Sc-Hf-Mn-Co compound ScHfMn2Co4 (space group #123) / DFT (r2SCAN) / magnetic moment: 1.20 μ_B/atom
ordered BeTe0.5Se0.5 (space group #115) / G0W0 from r²SCAN (with r²SCAN's spin-orbit coupling added) / calculated min. direct gap (G0W0, incl. SOC): 3.01 eV / calculated direct QP gap minus fundamental QP gap (G_0W_0, SOC included): 0.00 eV
dysprosium tungsten oxide Dy2WO6 (space group #15), (001) surface plane / DFT (r2SCAN) / specific surface energy: 1.18 J/m2
lutetium nickel phosphide Lu2NiP2 (space group #115) / DFT (r2SCAN) / density: 8.62 g cm⁻³ / cohesive energy per atom: 5.38 eV per atom / DOS at E_F: 0.161 per eV per atom
wurtzite MgTe / DFT (r2SCAN) / piezoelectric d coefficient for hydrostatic loading: 0.0 pC/N / minimum principal converse piezoelectric coefficient d with the field along the polar axis: -3.1 pC/N / maximum shear piezoelectric coefficient: 9.1 pC/N / highest piezoelectric coupling k² for thickness-shear vibration: 2.0 % / clamped piezoelectric film sensing FoM: 3.1 GV/m
titanium silicide Ti9Si7 (space group #121), spin-orbit: if heavy / DFT (r2SCAN) / r2SCAN resistivity of a square wire of width 8 nm at room temperature, including any spin-orbit correction: 40.7 μΩ·cm
Cu2HgSiTe4 (space group #82) / hybrid DFT (HSE06) / calculated minimum direct band gap: 1.03 eV
GaGeP (space group #156) / DFT (r2SCAN) / average sound velocity v_m: 3.89 km s⁻¹ / highest acoustic velocity v_max over all propagation directions: 6.28 km s⁻¹ / slowest speed of sound in any crystal direction: 3.00 km s⁻¹ / acoustic impedance Z (polycrystal): 26.7 MRayl / κ_min (Cahill, 300 K): 0.84 W/m-K
thorium telluride ThTe (space group #225) / r²SCAN+rVV10, from the optical spectrum / free-carrier plasma frequency ω_p: 5.30 eV
LuS2 (space group P21/c), (112) surface / r²SCAN+rVV10 / specific surface energy: 0.76 J/m2
calcium iron titanium oxide CaFeTi2O6 (space group #137) / r²SCAN+U / volume: 10.7 A^3/atom
AuPo2Te3 (space group #63) / r²SCAN, intrinsic part, bands filled at 300 K / spin Hall conductivity (r2SCAN): -150 ħ/e S/cm / SHC for spin along the spin-current direction (r2SCAN): 506 ħ/e S/cm